ZnCu₂SiSe₂Te₂ (No. 5), Sb_Si, 1 in every 4 substituted by DFT-LDA => computed E_gap (HOMO-LUMO) 0.000 eV
(100) CuPtSc surface (No. 107), film thickness 5.0 Å by HSE (remark: doubtful) => WF 3.72 eV
Sc3ZrO (Pm-3m), neutral Sc-on-Zr antisite, 35-atom cell, from the pure elements by HSE (remark: doubtful: it includes the strain energy of another functional's geometry) => defect formation enthalpy ΔH_f -0.31 eV
(101̄0) TlLi₂AsI₆ surface (No. 148), film thickness 8.3 Å by MS0 => IP 6.28 eV